At the DFT (PBEsol) level, hexagonal Li3Sb (P63/mmc) (+2.4% biaxial strain in the (0001) plane) shows a static εr of 13. According to DFT (PBEsol), SrMg3SiN4 (Cm) has a static εr of 15. According to DFT (PBEsol), MgAlInHfO6 (R3) has a static εr of 14. According to DFT (PBEsol), wolframite InTaO4 (P2/c) (-3% uniaxial strain along [100]) has a static εr of 18. According to r2SCAN meta-GGA, SiO2 (P6222) has a static εr of 4. Measurements on SiO2 (amorphous, vitreous silica) find a static permittivity of 3.8 (293 K). At the r2SCAN meta-GGA level, CsUO3Br (P2_1/m) shows a static εr of 10. According to N12, KSbF6 (R-3) has a static εr of 7. According to DFT (PBEsol), MgCu2SiSSe3 (Cm) (remark: doubtful) has a static εr of 10. At the r2SCAN+D3(BJ) level, CI2OS (P2_1/c) shows a static εr of 9. According to DFT (PBEsol), LaScO3 (P3m1) has a static εr of 24. Experimentally, LaScO3 (Pnma) has a static permittivity of 30 (298 K). At the DFT (PBEsol) level, Mg2LaSbO6 (R3) shows a static εr of 14. According to r2SCAN meta-GGA, MgZn2O3 (P3m1) (uniaxial [11-20] strain of +2.4%, laterally clamped) has a static εr of 8. According to DFT (PBEsol), FrCu3S2 (P-3m1) has a static εr of 7. At the DFT (PBEsol) level, 9R-BaGeO3 shows a static εr of 22. According to DFT (PBEsol), hexagonal La2O3 (P-3m1) (+2% uniaxial strain along [11-20]) has a static εr of 27. In experiments on unstrained La2O3 (P-3m1), the static permittivity is 30 (approximate value). According to DFT (PBEsol), Li2HgSiS3Se (Cm) has a static εr of 11.